DFT results

Task: estimate the PET-MAD-S 1.6 (machine-learned potential) result for SrRhGa3 in I4mm.
Answer: G_VRH 22.68 GPa, E_VRH 61.03 GPa, second-order elastic constant C11 98.69 GPa, second-order elastic constant C12 29.95 GPa, second-order elastic constant C13 62.56 GPa and second-order elastic constant C33 98.54 GPa

Q: What does DFT-r2SCAN give for a (010)-oriented monoclinic GaY6Te5 surface in C2/m (19.2 Å thick film)?
A: The average DOS within approximately ±0.2 eV of the Fermi level is 0.522 states/eV per atom.

Task: estimate the DFT (LDA) result for cubic In2Ni6N in Fm-3m (remark: doubtful: it includes the strain energy of another functional's geometry).
Answer: E_f -0.21 eV per atom

Q: What does PET-MAD-S 1.6 (machine-learned potential) give for the point defect Pt_{Nb}^0 in rhombohedral AlPtMo3Nb3 in R3 (32-atom supercell, referenced to the pure elements)?
A: The formation enthalpy is 0.32 eV.

Q: What does HLE16 give for the point defect Cu_{i}^0 in tetragonal PbSr4O5 in I4 (30-atom supercell)?
A: The total magnetization of the cell is 1.001 μ_B and the maximum local spin moment is 0.305 μ_B.

Task: estimate the DFT-PBEsol result for a neutral Sb vacancy in RhSbO4 in I41md (24-atom cell).
Answer: average DOS within approximately ±0.4 eV of the Fermi level 0.523 states/eV per atom

Task: estimate the DFT (LDA) result for the (110) surface of TaPd in P4/mmm (5.9 Å film).
Answer: average DOS within approximately ±0.2 eV of the Fermi level 0.775 states/eV per atom

Q: What does PET-MAD-S 1.6 (machine-learned potential) give for HfZr3Re8 in P3m1?
A: The compression modulus is 152 GPa.

Q: What does DFT-HSE06 give for a (110)-oriented tetragonal PtW4Ta5 surface in P4/mmm (4.6 Å thick film)?
A: The calculated E_gap is 0.00 eV.

Q: What does HSEsol give for Y3TiO6 in R3 (remark: doubtful)?
A: The calculated E_gap is 2.29 eV.

Task: estimate the DFT-PBEsol result for a (11-20)-oriented hexagonal AuSrP surface in P-6m2 (8.5 Å thick film).
Answer: calculated smallest direct gap 0.190 eV

Task: estimate the DFT (LDA) result for a (001)-oriented tetragonal CuTiSb surface in I4/mmm (13.4 Å thick film) (remark: doubtful: it includes the strain energy of another functional's geometry).
Answer: surface energy 1.02 J m-2